Formula	Space group	System	Functional	Remark	Result
Ag2SrGeCl6	R3	-	DFT-r2SCAN	-	crystallographic density Dx 3.681 g/cm3; average nearest-neighbour interatomic distance 2.644 Å; cell parameter a 7.014 Å; c-axis lattice parameter 18.70 Å; average nearest-neighbor distance at the 6-coordinate Sr site 2.907 Å
GaAlB2As4	No. 38	-	DFT-r2SCAN	-	cell parameter a 3.659 Å; lattice constant b 7.313 Å; c-axis lattice parameter 10.79 Å; crystallographic density Dx 4.810 g/cm3; average nearest-neighbour interatomic distance 2.218 Å
Cd6S5Se	P3m1	-	DFT-r2SCAN	-	CBM effective mass 0.14 mₑ
Nb2SeS	Pmm2	-	MS-PBEl	-	DOS within ~0.4 eV of EF 0.589 states/eV per atom; mixing energy relative to NbS and NbSe in the P-6m2 structure -10.43 meV/atom
K2HfCl2I4	No. 12	uniaxial strain ∥ [001]: +2.4%, transverse dimensions constant	DFT-r2SCAN	without LO-TO splitting	highest phonon wavenumber at q = 0 (without LO–TO splitting) 294 cm^-1
InAl3As3P	No. 6	-	DFT-r2SCAN	-	crystallographic density Dx 3.986 g/cm3; average nearest-neighbour interatomic distance 2.447 Å; cell parameter a 6.645 Å; lattice constant b 4.038 Å; c-axis lattice parameter 7.010 Å; ∠(a, c) of the conventional cell 90.07 deg
Ta2Mn	No. 139	-	PET-OMat-S (machine-learned potential)	-	incompressibility 216 GPa
CsMg4As3	No. 123	-	DFT-r2SCAN	-	calculated direct band gap 1.715 eV